Computed values

Within r²SCAN, As₄Ca₂NiPd₃ (space group P4̄m2) is found to have an ε″ (interband, 0.5 eV) of 97, an ε″ (interband, 0.75 eV) of 45, an ε″ (interband, 1 eV) of 32, an ε″ (interband, 1.25 eV) of 30, an ε″ (interband, 1.5 eV) of 15 and an ε″ (interband, 2 eV) of 7.8.

Within r²SCAN, Ag₇Mg₂ (space group Cmcm) is found to have an ε″ (interband, 0.5 eV) of 73, an ε″ (interband, 0.75 eV) of 38, an ε″ (interband, 1 eV) of 24, an ε″ (interband, 1.25 eV) of 14, an ε″ (interband, 1.5 eV) of 8.0 and an ε″ (interband, 2 eV) of 3.6.

Within r²SCAN, Ag₃CaZn₈ (space group P3m1) is found to have an ε″ (interband, 3 eV) of 11 and an ε″ (interband, 5 eV) of 3.9.

Al₄La₂Pd₃Si (space group P4̄m2) was studied in r²SCAN, where its ε″ (interband, 3 eV) equals 8.0 and its ε″ (interband, 5 eV) equals 7.7.

Ag₃Au₄Mg₂ (space group C2/m) was studied in r²SCAN, where its ε″ (interband, 0.5 eV) equals 94, its ε″ (interband, 0.75 eV) equals 77, its ε″ (interband, 1 eV) equals 35, its ε″ (interband, 1.25 eV) equals 17, its ε″ (interband, 1.5 eV) equals 10 and its ε″ (interband, 2 eV) equals 5.3.

Within r²SCAN, niobium gallium carbide MAX phase (space group P6₃/mmc) is found to have an ε″ (interband, 0.5 eV) of 25, an ε″ (interband, 0.75 eV) of 30, an ε″ (interband, 1 eV) of 26, an ε″ (interband, 1.25 eV) of 24, an ε″ (interband, 1.5 eV) of 16 and an ε″ (interband, 2 eV) of 17.

Within r²SCAN, Ca₃InMg₂ (space group P4/mmm) is found to have an ε″ (interband, 3 eV) of 6.3 and an ε″ (interband, 5 eV) of 2.4.

Within r²SCAN, HfNiRhAl (space group F-43m) is found to have an ε″ (interband, 0.5 eV) of 160, an ε″ (interband, 0.75 eV) of 53, an ε″ (interband, 1 eV) of 38, an ε″ (interband, 1.25 eV) of 22, an ε″ (interband, 1.5 eV) of 15 and an ε″ (interband, 2 eV) of 10.

HfInMn₄ (space group F4̄3m) was studied in r²SCAN, where its ε″ (interband, 3 eV) equals 14 and its ε″ (interband, 5 eV) equals 8.4.

Within r²SCAN, In₂Mg₈Pd (space group Immm) is found to have an ε″ (interband, 0.5 eV) of 63, an ε″ (interband, 0.75 eV) of 30, an ε″ (interband, 1 eV) of 27, an ε″ (interband, 1.25 eV) of 37, an ε″ (interband, 1.5 eV) of 46 and an ε″ (interband, 2 eV) of 30.

Within r²SCAN, As₂C₂HfTi₃ (space group P3m1) is found to have an ε″ (interband, 3 eV) of 15 and an ε″ (interband, 5 eV) of 11.

CuNi₄Zn₅ (space group P4/mmm) was studied in r²SCAN, where its ε″ (interband, 3 eV) equals 7.8 and its ε″ (interband, 5 eV) equals 7.2.

Within r²SCAN, GeMg₂Rh₃ (space group P3̄m1) is found to have an ε″ (interband, 3 eV) of 12 and an ε″ (interband, 5 eV) of 7.4.

Within r²SCAN, In₂Zn₁₇ (space group R3̄m) is found to have an ε″ (interband, 0.5 eV) of 232, an ε″ (interband, 0.75 eV) of 119, an ε″ (interband, 1 eV) of 77, an ε″ (interband, 1.25 eV) of 61, an ε″ (interband, 1.5 eV) of 41 and an ε″ (interband, 2 eV) of 24.

Ge₄Ir₂Sr₃ (space group C2/m) was studied in r²SCAN, where its ε″ (interband, 0.5 eV) equals 47, its ε″ (interband, 0.75 eV) equals 27, its ε″ (interband, 1 eV) equals 14, its ε″ (interband, 1.25 eV) equals 9.9, its ε″ (interband, 1.5 eV) equals 8.3 and its ε″ (interband, 2 eV) equals 10.

L12 HfPt3 (space group Pm-3m) was studied in r²SCAN, where its ε″ (interband, 0.5 eV) equals 0.00, its ε″ (interband, 0.75 eV) equals 0.07, its ε″ (interband, 1 eV) equals 4.1, its ε″ (interband, 1.25 eV) equals 14, its ε″ (interband, 1.5 eV) equals 23 and its ε″ (interband, 2 eV) equals 42.